First-principles data

formula, symmetry, functional, result
CuMnOSe, P4/nmm, r2SCAN+SOC, MAE density 0.13 MJ/m³; magnetocrystalline anisotropy energy 0.029 meV per magnetic atom
ScTiFeCo, F-43m, r2SCAN+SOC, MAE density -0.30 MJ/m³; magnetocrystalline anisotropy energy -0.052 meV per magnetic atom
Fe5Pd6Cu, Immm, r2SCAN+SOC, MAE density 0.053 MJ/m³; magnetocrystalline anisotropy energy 0.011 meV per magnetic atom; anisotropy field Ba 0.10 T; magnetic hardness parameter κ 0.20; theoretical (BH)_max 97 kJ/m³
Sc4FeCu, P4/mmm, r2SCAN+SOC, MAE density -0.033 MJ/m³; magnetocrystalline anisotropy energy -0.024 meV per magnetic atom